First-principles data

PET-OMAD-S (machine-learned potential) run on Sn2 Ta1 [Fddd], (0 1 0) surface plane, film thickness 9.8 Å finished: γ_surf = 1.34 J/m²
rMS-RPBEl run on Br1 Cs2 I3 Sn1 [Immm], (1 0 0) surface plane, film thickness 11.5 Å (remark: doubtful: it includes the strain energy of another functional's geometry) finished: γ_surf = 0.02 J/m²
hybrid DFT (HSE06) run on Cu1 Hf1 Pd1 Si2 [I-4m2], (1 0 0) surface plane, film thickness 7.5 Å (remark: doubtful: it includes the strain energy of another functional's geometry) finished: γ_surf = 2.03 J/m²
SCAN+rVV10 run on Al1 Co2 Si1 [P4/mmm], (1 1 0) surface plane, film thickness 7.6 Å (remark: doubtful: it includes the strain energy of another functional's geometry) finished: γ_surf = 2.47 J/m²
DFT (PBEsol) run on Ni1 Si1 Ta1 [P-62m], (10-10) surface plane, film thickness 5.3 Å finished: γ_surf = 3.08 J/m²
r2SCAN+SOC run on Cd2 Hg2 S5 Zn1 [I-4m2], (1 0 0) surface plane, film thickness 4.0 Å (remark: doubtful: it includes the strain energy of another functional's geometry) finished: γ_surf = 0.31 J/m²
DFT (r2SCAN) run on Ag1 Y4 Zn1 [P4/mmm], (1 0 1) surface plane, film thickness 10.2 Å finished: γ_surf = 1.32 J/m²
r2SCAN-L run on Hg2Zn2STe3 [Cm], (010) surface, 10.8 Å film (remark: doubtful: it includes the strain energy of another functional's geometry) finished: γ_surf = 0.16 J/m²
HISS run on Ag1 F1 O1 [C2/m], (0 1 0) surface plane, film thickness 7.2 Å (remark: doubtful: it includes the strain energy of another functional's geometry) finished: γ_surf = 0.18 J/m²
hybrid DFT (HSE06) run on Co1 Cu3 [P-6m2], (11-20) surface plane, film thickness 3.7 Å (remark: doubtful: it includes the strain energy of another functional's geometry) finished: γ_surf = 1.55 J/m²
PET-MAD-S 1.6 (machine-learned potential) run on ZrTi4 [I4/m], (110) surface, 13.9 Å film finished: γ_surf = 2.07 J/m²
HSE12s run on Ge1 Ni1 Pd1 [P-62m], (10-10) surface plane, film thickness 5.4 Å (remark: doubtful: it includes the strain energy of another functional's geometry) finished: γ_surf = 1.60 J/m²
DFT (r2SCAN) run on Al5 Ga1 Ni6 [Cmmm], (0 1 0) surface plane, film thickness 6.1 Å finished: γ_surf = 1.75 J/m²
MACE-MPA-0 (machine-learned potential) run on RbBa2TaO5 [Immm], (100) surface, 8.1 Å film finished: γ_surf = 0.51 J/m²
MACE-MPA-0 (machine-learned potential) run on Fe1 Sn4 [P4/mcc], (1 0 1) surface plane, film thickness 4.2 Å finished: γ_surf = 0.47 J/m²
DFT (LDA) run on Cd1 K2 Si1 Te4 [I-42m], (1 0 0) surface plane, film thickness 8.5 Å (remark: doubtful: it includes the strain energy of another functional's geometry) finished: γ_surf = 0.26 J/m²